First-principles data

VAu3Cu2 (P4/mmm) | HISS+SOC (remark: not the ground state; doubtful) | density of states within about 0.2 eV of the Fermi level: 0.369 states/eV per atom
Mg2La2Ag3AuAl2 (C2) | r2SCAN+SOC | density of states within about 0.2 eV of the Fermi level: 0.709 states/eV per atom
RuRh2 (Immm) | MS2 | density of states within about 0.2 eV of the Fermi level: 0.895 states/eV per atom | mean Fermi velocity: 5.084 10⁵ m/s
NbCo4Al5 (P4/mmm) | HSE06 hybrid DFT | density of states within about 0.2 eV of the Fermi level: 0.272 states/eV per atom | shear modulus (Hill average): 133.7 GPa | Young's modulus (Hill average): 325.0 GPa | elastic constant C11: 371.7 GPa | elastic constant C12: 94.09 GPa | elastic constant C13: 119.5 GPa
Cd5Ag (P-6m2), on the lattice of Au5Ag | HISS (remark: doubtful) | density of states within about 0.2 eV of the Fermi level: 0.198 states/eV per atom
RuPdNi2 (P4/mmm), on the lattice of MnPdNi2 | r2SCAN meta-GGA (remark: doubtful: the cells may be in different spin or electronic states, so their differences needn't come from the stated change) | density of states within about 0.2 eV of the Fermi level: 0.987 states/eV per atom | mean Fermi velocity: 3.029 10⁵ m/s
FeRh2In (Fm-3m) | BLYP | density of states within about 0.2 eV of the Fermi level: 1.036 states/eV per atom | mean Fermi velocity: 1.827 10⁵ m/s | spin polarisation near the Fermi level: -82.16 % | largest spin moment on one atom: 3.155 μB
Sr4Au2N (I4/mmm) | mTASK | density of states within about 0.2 eV of the Fermi level: 0.388 states/eV per atom
AgYAl4 (Immm) | DFT (PBEsol) | density of states within about 0.2 eV of the Fermi level: 0.408 states/eV per atom | shear modulus (Hill average): 32.64 GPa | Young's modulus (Hill average): 84.90 GPa | Drude plasma energy (mean over directions): 4.980 eV | resistivity times mean free path, ρλ (mean over directions): 14.17 10⁻¹⁶ Ω m² | Poisson's ratio (Hill average): 0.301
Ti2Zr2N3 (C2/m) | HISS | density of states within about 0.2 eV of the Fermi level: 0.275 states/eV per atom
ZnSbP (I212121) | vdW-DF3-opt2 | density of states within about 0.2 eV of the Fermi level: 0.018 states/eV per atom
Pt2ZrS3Se3 (P3m1), at 2 GPa | HSE06+D3(BJ) | density of states within about 0.2 eV of the Fermi level: 0.086 states/eV per atom
BaZn3In (I4mm) | HSE06 hybrid DFT | density of states within about 0.2 eV of the Fermi level: 0.486 states/eV per atom
BaSrCu3O5 (Amm2), -1% biaxial strain in the (001) plane | MS1 | density of states within about 0.2 eV of the Fermi level: 0.315 states/eV per atom
Sn4BN3 (Pm-3m) | AM05 | density of states within about 0.2 eV of the Fermi level: 0.203 states/eV per atom
CdZr (P4/nmm) | SCAN+rVV10 | density of states within about 0.2 eV of the Fermi level: 0.689 states/eV per atom | mean Fermi velocity: 4.077 10⁵ m/s